First-principles data

formula, symmetry, system, functional, result
Sb1 Te1 U1, P4/nmm, -, r2SCAN, density of states within about 0.2 eV of the Fermi energy 0.803 states/eV per atom; spin polarisation of the electronic states near the Fermi level 80.60 %; shear modulus (VRH average) 40.84 GPa; isotropic Young's modulus in the Voigt–Reuss–Hill (VRH) scheme 100.7 GPa; elastic constant C11 110.7 GPa; elastic constant C12 55.89 GPa
C49 ZrSi2, -, -, LDA, density of states within about 0.2 eV of the Fermi energy 0.261 states/eV per atom
Cu4AgGa, Cmmm, on the lattice of Au4AgGa, r²SCAN+rVV10, density of states within about 0.2 eV of the Fermi energy 0.336 states/eV per atom
V5Cu, P4/mmm, on the lattice of Nb5Cu, r²SCAN+rVV10, density of states within about 0.2 eV of the Fermi energy 1.577 states/eV per atom